Computed values

Crystal  Symmetry  Case  Functional  Result  experiment
D022 VAl$_3$  I4/mmm  +4.5% strain along [110], no Poisson relaxation  r2SCAN  average nearest-neighbor distance ⟨d$_{NN}$⟩ 2.647 Å; minimum distance from V to its nearest neighbors 2.647 Å; maximum distance from V to its first-shell neighbors 2.812 Å  -
CdZnS2  P-4m2  -  PET-OMAD-S (machine-learned potential)  second-order elastic constant C$_{44}$ 34.15 GPa; isotropic Poisson ratio (VRH) 0.338; aggregate compressional wave velocity V$_P$ 4.659 km/s; speed of sound (shear waves, polycrystal) 2.304 km/s; Debye temperature Θ$_D$ from the average sound velocity 275.4 K  -
B11 ZrAg  P4/nmm  +1.2% uniaxial strain along [110]  PBEsol  lattice parameter along the a axis 3.467 Å; unit-cell parameter c 6.481 Å; calculated density 8.490 g/cm³; average nearest-neighbor distance ⟨d$_{NN}$⟩ 2.873 Å; minimum distance from Zr to its nearest neighbors 2.895 Å; maximum distance from Zr to its first-shell neighbors 3.467 Å  unstrained ZrAg (TiCu type (B11), P4/nmm): a = 3.47 Å
GaN  -  biaxially strained by -0.8% in the (11$\bar{2}$0) plane  PBEsol  lowest optical phonon frequency at Γ (imaginary shown as negative) 134.9 1/cm; average electronic part of the relative permittivity 5.790; directionally averaged long-wavelength refractive index 2.406  unstrained GaN (wurtzite, P63mc): electronic permittivity = 5.35 (high-frequency), refractive index = 2.3 (300 K)